Computed values

formula & space group & theory & remark & ΔH$_{mix}$ relative to Ge$_4$Si$_3$C (R3m) and Sn$_4$Si$_3$C (R3m) [meV atom⁻¹] \\
\hline
Sn$_2$Ge$_2$Si$_3$C & Pm & GFN1-xTB (tight binding) & doubtful: it includes the strain energy of another functional's geometry & -137.5 \\
SnGe$_3$Si$_3$C & Pm & SG4 & doubtful: it includes the strain energy of another functional's geometry & -20.47 \\